First-principles data

Crystal	Symmetry	Case	Method	Remark	Result
La₃Sn₄Bi	I4/mcm	-	HSE06	-	DOS within ~0.4 eV of E_F 0.461 states/eV per atom
LaHfRh₂	P4/mmm	neutral Hf vacancy, 32 atoms/cell	HSE06	-	DOS within ~0.4 eV of E_F 0.577 states/eV per atom
Mo₂Si	I4/mcm	Cr replacing Mo, 1 of 16 replaced	HSE06	-	DOS within ~0.4 eV of E_F 0.562 states/eV per atom
Zn₂Au₁₀Ga₉Sb₉	P3	long dopant–dopant distance	r2SCAN+D4+SOC	-	DOS within ~0.4 eV of E_F 0.345 states/eV per atom
W₃MoC₂	P2/m	-	PBEsol	-	DOS within ~0.4 eV of E_F 0.509 states/eV per atom
L10 NiPt	-	W replacing Pt, 1 of 16 replaced	r2SCAN+rVV10	-	DOS within ~0.4 eV of E_F 1.028 states/eV per atom; spin polarization near the Fermi level -49.96 %; net spin magnetization integrated over the cell 15.95 Bohr magnetons; largest local magnetic moment (spin contribution) 0.892 Bohr magnetons
Mg2InGa	P4/mmm	Zn substituting for In, 25% Zn	PBEsol	-	DOS within ~0.4 eV of E_F 0.346 states/eV per atom
PdCoO₂ delafossite	-	Rh replacing Co, 1 of 7 replaced	PBEsol	-	DOS within ~0.4 eV of E_F 0.338 states/eV per atom
W₂Rh₉Ga	P4/mmm	Si replacing Ga, 1 of 4 replaced	r²SCAN	-	DOS within ~0.4 eV of E_F 0.608 states/eV per atom
UNi₄Zn	F-43m	Mg replacing Zn, 1 of 4 replaced	LDA+SOC	-	DOS within ~0.4 eV of E_F 1.301 states/eV per atom
HfZrCSb	P6₃mc	neutral native C interstitial, 32 atoms/cell	PBEsol	-	DOS within ~0.4 eV of E_F 0.422 states/eV per atom
TiMn₇In	Imm2	-	r²SCAN	doubtful	DOS within ~0.4 eV of E_F 0.695 states/eV per atom; spin polarization near the Fermi level 0.72 %; largest local magnetic moment (spin contribution) 3.358 Bohr magnetons